Relaxed structures from a DFT study of an O vacancy near the interface of ZrO2/SiO2 on Si(001)

They can include metastable forms and reference structures, such as a clean host or a free molecule. Learned potentials proposed many of the starting structures, and made any amorphous part.

A periodic cell (H4O129Si122Zr33, charge +2), relaxed in HSE06:
288
Lattice="10.8885 0 0 0 10.8885 0 1.0815 -0.3679 38.1182" pbc="T T T"
O 2.879 2.726 0.132
O 8.348 8.102 0.214
Si 4.043 3.858 0.338
Si 9.473 9.273 0.32
Si 2.009 7.046 0.442
Si 1.628 1.728 0.456
Si 4.109 9.368 0.456
Si 7.513 1.767 0.563
Si 9.176 3.555 0.645
Si 7.215 6.992 0.576
Si 2.843 0.041 1.648
Si 0.253 8.151 1.593
Si 8.48 0.014 1.748
Si 5.688 2.761 1.667
Si 8.321 5.375 1.833
Si 3.035 5.455 1.77
Si 5.639 8.202 1.801
Si 0.116 2.755 1.875
Si 4.285 1.372 3.005
Si 9.796 6.786 3.035
Si 1.543 9.532 3.04
Si 1.564 4.149 3.108
Si 7.042 9.575 3.096
Si 9.794 1.289 3.216
Si 6.937 4.086 3.181
Si 4.355 6.795 3.172
Si 5.639 0.03 4.423
Si 2.939 2.73 4.404
Si 2.924 8.185 4.421
Si 8.414 8.159 4.403
Si 8.363 2.7 4.465
Si 0.225 5.485 4.476
Si 0.263 10.833 4.524
Si 5.658 5.45 4.564
Si 1.617 1.366 5.816
Si 6.995 1.362 5.813
Si 4.261 4.072 5.831
Si 9.743 4.085 5.804
Si 1.58 6.841 5.814
Si 7.069 6.825 5.832
Si 4.296 9.539 5.795
Si 9.746 9.491 5.826
Si 8.374 -0.008 7.14
Si 2.961 0.013 7.188
Si 0.226 2.724 7.158
Si 5.649 2.725 7.167
Si 8.405 5.443 7.191
Si 2.923 5.466 7.161
Si 0.218 8.154 7.192
Si 5.674 8.184 7.163
Si 9.729 1.356 8.501
Si 1.574 4.11 8.515
Si 7.01 4.078 8.524
Si 4.306 6.804 8.517
Si 1.582 9.523 8.526
Si 7.04 9.54 8.527
Si 4.326 1.373 8.55
Si 9.757 6.802 8.563
Si 5.708 0.018 9.891
Si 11.068 -0.026 9.853
Si 8.36 2.702 9.875
Si 2.967 2.78 9.859
Si 5.66 5.441 9.884
Si 11.114 5.438 9.908
Si 2.964 8.175 9.881
Si 8.381 8.173 9.9
Si 1.573 1.375 11.094
Si 9.699 4.08 11.216
Si 1.598 6.816 11.242
Si 7.002 6.812 11.241
Si 4.369 9.529 11.22
Si 7.041 1.352 11.309
Si 4.329 4.1 11.293
Si 9.719 9.533 11.29
Si 2.982 0.083 12.418
Si 11.072 2.65 12.453
Si 2.98 5.509 12.626
Si 8.357 5.462 12.59
Si 11.121 8.169 12.6
Si 8.344 -0.044 12.719
Si 5.691 2.724 12.675
Si 5.697 8.175 12.652
Si 1.541 4.036 13.729
Si 1.686 9.602 13.761
Si 4.294 1.306 13.947
Si 9.798 1.321 13.953
Si 7.034 4.118 14.037
Si 9.743 6.814 13.957
Si 4.275 6.908 14.067
Si 7.017 9.475 14.174
Si 2.636 2.508 15.076
Si 10.945 5.174 15.085
Si 0.58 0.183 15.174
Si 8.741 2.971 15.208
Si 3.302 8.764 15.224
Si 5.108 10.392 15.249
Si 5.881 5.76 15.325
Si 8.249 7.845 15.488
O 1.583 1.388 15.635
O 9.854 4.082 15.714
O 7.075 6.763 15.807
H 0.838 5.796 16.178
O 3.066 3.321 16.427
O 8.175 2.216 16.553
O 11.226 10.247 16.583
H 5.377 -0.072 16.655
O 5.159 5.369 16.741
O 2.517 8.639 16.701
O 8.912 8.104 16.994
Si 1.312 9.352 17.528
Si 7.882 2.724 18.047
Si 2.599 3.392 17.96
O 6.481 3.528 18.021
O 10.045 5.936 18.04
O 1.082 3.995 18.109
Si 5.32 4.64 18.149
Si 9.811 7.528 18.213
O 11.25 8.258 18.252
O 2.659 1.918 18.606
O 9.235 3.494 18.551
Si 10.516 4.51 18.643
O 3.831 4.211 18.662
O 1.995 10.248 18.706
O 7.54 1.506 19.038
O 5.925 5.586 19.336
Si 2.066 0.749 19.509
O 9.073 7.764 19.687
O 11.453 1.22 19.939
O 6.656 10.108 20.049
O 10.735 4.742 20.238
Si 7.55 0.562 20.319
O 9.123 0.216 20.581
Si 6.361 5.196 20.835
O 2.944 0.586 20.872
Si 10.409 1.003 21.115
O 7.814 4.58 21.164
Si 9.221 7.991 21.277
Zr 5.98 8.793 21.315
O 5.285 4.149 21.489
O 6.32 6.651 21.576
O 7.064 1.222 21.715
O 3.255 5.771 21.75
Zr 9.727 4.457 21.81
O 10.354 8.957 21.751
O 10.048 2.392 21.945
O 4.148 8.244 22.025
O 7.839 8.534 22.059
O 2.852 3.161 22.209
Si 3.899 4.374 22.24
O 9.356 6.585 22.15
O 1.555 7.69 22.284
O 11.097 0.283 22.413
Si 3.024 7.182 22.48
O 5.437 10.24 22.666
Zr 3.136 1.041 22.753
O 11.273 4.785 23.205
Zr 0.725 9.246 23.228
Zr 7.566 6.623 23.352
O 2.631 9.993 23.385
Zr 6.591 0.832 23.594
O 4.877 1.892 23.684
O 1.623 1.821 23.804
O 3.862 4.58 23.903
O 6.445 5.008 23.913
Zr 10.448 1.534 24.005
O 8.84 4.885 24.021
O 8.419 2.001 24.078
Zr 1.862 3.829 24.193
O 3.343 7.177 24.156
O 5.883 7.588 24.158
Zr 4.467 9.183 24.225
Zr 10.437 6.064 24.731
O 8.704 7.47 24.833
O 11.48 7.864 24.804
O 10.699 -0.239 24.902
Zr 7.497 3.63 25.038
O 6.241 10.15 25.021
Zr 5.012 5.917 25.085
O 3.727 0.305 25.293
O 11.005 3.041 25.324
O 1.363 5.472 25.507
O 6.593 1.688 25.626
Zr 4.555 2.161 25.826
O 2.725 3.029 25.971
O 5.616 4.019 26.054
Zr 2.155 7.274 26.131
O 3.737 8.717 26.144
O 6.683 6.31 26.453
O 9.789 6.032 26.627
O 8.629 9.79 26.637
O 3.75 5.966 26.658
Zr 8.318 7.619 26.819
Zr 6.824 -0.208 26.887
O 8.017 3.764 26.983
O 1.365 9.101 27.047
Zr 10.567 10.351 26.951
Zr 3.099 10.421 27.073
O 1.529 0.765 27.157
O 9.992 1.43 27.234
Zr 0.98 2.698 27.153
O 4.802 0.881 27.512
O 6.511 8.869 27.742
Zr 6.487 4.986 27.98
O 10.054 7.998 28.028
O 10.451 3.948 28.25
O 1.823 6.726 28.175
Zr 8.882 2.637 28.325
O 7.351 1.161 28.363
O 2.258 3.569 28.511
O 4.985 3.669 28.613
Zr 3.344 5.316 28.643
O 8.096 6.151 28.628
Zr 10.053 5.939 28.729
O 5.183 6.356 28.988
Zr 0.949 8.462 29.128
O 2.922 9.604 29.055
O 10.761 10.273 29.086
Zr 5.614 1.847 29.401
O 7.429 3.415 29.618
Zr 5.749 8.29 29.555
O 11.408 1.947 29.93
O 5.467 10.542 29.901
O 3.696 1.516 30.03
O 10.987 6.985 30.229
Zr 2.242 2.902 30.473
O 2.77 5.019 30.514
O 7.308 8.097 30.606
Zr 3.683 10.335 30.744
Zr 11.143 0.226 30.889
O 9.585 4.421 30.969
O 4.464 8.475 31.116
O 1.149 9.261 31.085
O 5.814 2.623 31.456
Zr 7.784 3.539 31.622
O 2.07 0.829 31.82
O 1.078 3.634 32.056
Si 7.67 8.425 32.148
O 8.105 1.71 32.247
Si 10.574 4.417 32.248
O 3.488 3.405 32.281
O 7.019 5.195 32.258
O 9.918 -0.026 32.377
Zr 11.14 7.841 32.378
O 9.147 7.897 32.389
O 7.457 10.006 32.39
O 2.407 7.203 32.478
Si 4.821 2.665 32.744
Zr 2.494 5.187 32.719
O 11.189 5.817 32.755
Si 8.425 0.294 32.943
O 3.289 9.872 32.96
O 4.333 1.157 33.106
O 6.49 7.715 33.091
Si 2.844 0.505 33.25
O 4.732 5.994 33.276
Zr 4.031 7.976 33.265
O 9.717 3.66 33.402
Si 6.358 6.074 33.42
O 5.478 3.358 34.058
O 11.172 8.701 34.139
O 8.204 0.311 34.54
O 1.943 0.841 34.498
O 2.368 5.247 34.642
O 7.218 5.85 34.758
Si 9.984 3.503 35.056
O 3.349 7.639 35.069
O 11.501 2.899 35.319
O 3.485 2.599 35.493
O 8.733 2.613 35.511
O 9.226 7.518 35.453
Si 5.109 2.847 35.609
O 9.664 4.984 35.59
Si 10.723 8.17 35.61
O 6.181 1.609 35.722
Si 1.967 1.988 35.674
Si 2.385 6.472 35.714
Si 7.794 1.314 35.754
Si 8.49 6.108 35.763
O 11.772 6.998 35.956
O 5.438 3.843 36.838
O 10.799 9.254 36.825
O 1.911 1.257 37.101
O 2.829 5.889 37.143
O 8.191 0.751 37.194
O 7.83 6.044 37.225
H 10.728 3.609 37.426
H 5.835 9.562 37.354
O 4.116 7.86 38.086

A periodic cell (H4O129Si122Zr33, charge -1, net moment 1 μB), relaxed in HSE06:
288
Lattice="10.8885 0 0 0 10.8885 0 1.0815 -0.3679 38.1182" pbc="T T T"
O 2.864 2.715 0.178
O 8.322 8.101 0.229
Si 4.041 3.839 0.319
Si 9.462 9.256 0.298
Si 1.606 1.717 0.449
Si 2.008 7.045 0.4
Si 7.202 6.962 0.517
Si 4.106 9.381 0.468
Si 7.512 1.79 0.614
Si 9.179 3.561 0.661
Si 0.244 8.137 1.575
Si 2.83 0.044 1.66
Si 8.483 0.005 1.749
Si 5.674 2.771 1.696
Si 3.028 5.452 1.743
Si 8.303 5.378 1.831
Si 5.638 8.18 1.778
Si 0.109 2.745 1.885
Si 4.272 1.371 3.02
Si 9.784 6.786 3.03
Si 1.527 9.522 3.036
Si 1.563 4.148 3.101
Si 7.035 9.56 3.084
Si 9.786 1.28 3.227
Si 6.923 4.099 3.196
Si 4.341 6.79 3.16
Si 5.631 0.017 4.417
Si 2.928 2.733 4.41
Si 2.912 8.18 4.413
Si 8.406 8.156 4.402
Si 8.35 2.698 4.463
Si 0.213 5.48 4.468
Si 0.256 10.825 4.529
Si 5.641 5.459 4.57
Si 1.606 1.365 5.821
Si 6.983 1.357 5.811
Si 4.249 4.072 5.839
Si 9.731 4.082 5.802
Si 1.567 6.838 5.81
Si 7.058 6.829 5.837
Si 4.283 9.534 5.793
Si 9.735 9.488 5.831
Si 8.361 -0.009 7.137
Si 2.951 0.01 7.185
Si 0.211 2.722 7.154
Si 5.637 2.72 7.163
Si 8.393 5.44 7.187
Si 2.907 5.466 7.159
Si 0.207 8.149 7.19
Si 5.66 8.185 7.162
Si 9.713 1.357 8.5
Si 1.558 4.11 8.515
Si 6.998 4.075 8.522
Si 4.291 6.805 8.516
Si 1.571 9.522 8.525
Si 7.026 9.541 8.527
Si 4.313 1.372 8.551
Si 9.742 6.8 8.563
Si 11.054 -0.026 9.843
Si 5.692 0.017 9.889
Si 8.347 2.703 9.871
Si 2.951 2.781 9.852
Si 5.645 5.44 9.876
Si 11.096 5.436 9.905
Si 2.952 8.176 9.877
Si 8.365 8.172 9.893
Si 1.557 1.376 11.089
Si 9.681 4.08 11.217
Si 1.585 6.816 11.237
Si 6.985 6.81 11.237
Si 4.355 9.528 11.222
Si 7.025 1.354 11.306
Si 4.313 4.101 11.288
Si 9.703 9.534 11.281
Si 2.965 0.085 12.411
Si 11.057 2.65 12.447
Si 2.966 5.513 12.621
Si 8.335 5.46 12.585
Si 5.68 8.171 12.648
Si 11.106 8.171 12.589
Si 8.329 -0.045 12.709
Si 5.673 2.728 12.668
Si 1.526 4.039 13.723
Si 1.666 9.606 13.755
Si 4.271 1.314 13.943
Si 9.778 1.323 13.945
Si 9.725 6.816 13.944
Si 7.009 4.121 14.04
Si 4.254 6.914 14.073
Si 7.003 9.472 14.166
Si 2.617 2.519 15.085
Si 10.925 5.177 15.075
Si 0.557 0.185 15.17
Si 8.717 2.968 15.206
Si 3.278 8.778 15.228
Si 5.092 10.397 15.235
Si 5.856 5.762 15.338
Si 8.242 7.845 15.485
O 1.562 1.391 15.616
O 9.831 4.085 15.684
O 7.062 6.765 15.788
H 0.814 5.798 16.17
O 3.031 3.324 16.438
O 8.165 2.212 16.549
H 5.369 -0.066 16.638
O 11.205 10.258 16.578
O 2.498 8.673 16.705
O 5.145 5.393 16.76
O 8.908 8.098 16.981
Si 1.292 9.381 17.549
Si 2.578 3.397 17.986
O 6.471 3.538 17.977
Si 7.87 2.729 18.051
O 1.067 4.014 18.125
O 10.042 5.944 18.051
Si 5.318 4.649 18.172
Si 9.792 7.535 18.23
O 11.23 8.271 18.242
O 9.225 3.505 18.524
O 2.636 1.923 18.62
O 3.823 4.215 18.658
Si 10.499 4.522 18.69
O 1.964 10.28 18.716
O 7.508 1.511 19.025
O 5.931 5.574 19.355
Si 2.047 0.77 19.564
O 9.033 7.79 19.671
O 11.432 1.25 19.962
O 6.642 10.121 20.056
Si 7.53 0.578 20.329
O 10.705 4.742 20.27
O 9.112 0.259 20.563
O 2.924 0.603 20.908
Si 6.371 5.212 20.874
Si 10.387 1.035 21.15
O 7.815 4.561 21.154
Si 9.196 8.016 21.275
Zr 5.974 8.83 21.375
O 5.277 4.182 21.516
O 6.356 6.679 21.579
O 7.052 1.255 21.709
O 10.369 8.963 21.678
O 3.251 5.786 21.765
Zr 9.713 4.485 21.893
O 10.032 2.426 21.968
O 4.131 8.257 21.965
O 9.308 6.605 22.119
O 7.85 8.595 22.08
O 2.851 3.177 22.238
Si 3.891 4.394 22.283
O 1.544 7.703 22.264
O 11.05 0.298 22.433
Si 3.015 7.208 22.479
O 5.382 10.303 22.664
Zr 3.129 1.053 22.826
O 11.276 4.824 23.242
Zr 0.685 9.243 23.224
Zr 7.577 6.658 23.414
O 2.583 9.982 23.369
Zr 6.58 0.893 23.61
O 4.869 1.952 23.674
O 1.601 1.843 23.819
O 3.854 4.618 23.934
O 6.465 5.039 23.943
O 8.849 4.901 24.032
Zr 10.432 1.567 24.067
O 8.412 2.029 24.104
O 3.345 7.232 24.144
O 5.88 7.646 24.135
Zr 4.435 9.235 24.239
Zr 1.85 3.854 24.257
O 11.464 7.85 24.788
Zr 10.415 6.044 24.851
O 8.734 7.476 24.864
O 10.646 10.645 24.856
O 6.236 10.194 24.984
Zr 5.033 5.956 25.104
O 3.707 0.327 25.196
Zr 7.505 3.651 25.166
O 11.006 3.101 25.361
O 6.576 1.719 25.622
O 1.374 5.502 25.573
Zr 4.534 2.204 25.822
O 2.717 3.04 25.987
O 5.578 4.033 26.063
Zr 2.142 7.336 26.142
O 3.711 8.78 26.143
O 6.715 6.297 26.416
O 3.752 6.043 26.637
O 8.606 9.803 26.633
O 9.758 6.019 26.721
Zr 6.805 -0.2 26.87
Zr 8.3 7.624 26.884
Zr 10.52 10.468 26.929
O 1.486 0.812 27.014
O 1.283 9.153 27.015
Zr 3.029 10.48 27.048
O 7.985 3.772 27.078
O 9.947 1.503 27.167
Zr 0.945 2.759 27.272
O 4.734 0.893 27.459
O 6.497 8.863 27.696
Zr 6.514 4.951 28.018
O 9.977 7.966 28.137
O 1.919 6.905 28.203
O 7.311 1.175 28.29
O 10.427 3.964 28.341
O 2.328 3.753 28.446
Zr 8.893 2.528 28.581
O 5.051 3.675 28.688
Zr 3.364 5.508 28.652
O 7.986 6.288 28.667
Zr 9.909 5.882 28.906
O 5.193 6.431 28.99
O 2.795 9.705 29.028
O 10.622 10.364 29.028
Zr 11.708 8.531 29.129
Zr 5.649 1.845 29.382
O 0.901 1.901 29.534
Zr 5.806 8.341 29.547
O 5.427 10.498 29.815
O 3.737 1.51 30.074
O 11.032 6.967 30.259
Zr 2.365 2.971 30.361
O 9.258 1.905 30.465
O 2.882 5.117 30.526
O 7.404 8.252 30.569
Zr 3.618 10.369 30.682
Zr 10.893 0.507 30.761
O 9.532 4.656 30.938
O 0.916 9.375 31.047
O 4.455 8.496 31.072
O 5.854 2.556 31.42
Zr 7.899 3.221 31.581
O 1.946 0.874 31.791
O 1.063 3.707 31.829
Si 10.579 4.504 32.147
Si 7.716 8.425 32.14
O 3.512 3.412 32.246
O 7.067 4.959 32.221
Zr 11.164 7.9 32.331
O 2.424 7.231 32.436
O 9.178 7.872 32.4
O 9.873 0.093 32.454
O 7.457 9.961 32.541
Zr 2.511 5.201 32.641
Si 4.834 2.631 32.697
O 7.809 1.703 32.829
O 11.235 5.836 32.777
O 3.222 9.862 32.877
O 6.524 7.598 32.953
Si 8.415 0.25 33.13
O 4.265 1.146 33.058
Si 2.758 0.498 33.167
O 4.752 5.962 33.16
Zr 4.084 7.971 33.153
O 9.822 3.599 33.292
Si 6.399 5.946 33.275
O 5.439 3.321 34.045
O 11.188 8.723 34.136
O 1.947 0.793 34.498
O 2.432 5.238 34.6
O 7.225 5.826 34.68
O 8.294 0.078 34.754
Si 10.022 3.444 34.942
O 3.424 7.636 35.006
O 11.542 2.885 35.304
O 9.269 7.459 35.445
O 3.509 2.528 35.537
O 8.83 2.507 35.46
O 9.656 4.91 35.506
Si 5.132 2.793 35.574
Si 2.452 6.477 35.638
Si 10.755 8.144 35.572
O 6.232 1.581 35.703
Si 1.982 1.943 35.651
Si 8.499 6.053 35.674
Si 7.843 1.254 35.766
O 11.838 7.002 35.931
O 5.45 3.781 36.832
O 10.8 9.215 36.819
O 1.897 1.238 37.106
O 2.881 5.907 37.096
O 7.864 6 37.167
O 8.164 0.802 37.27
H 10.729 3.606 37.441
H 5.835 9.589 37.377
O 4.103 7.887 38.101
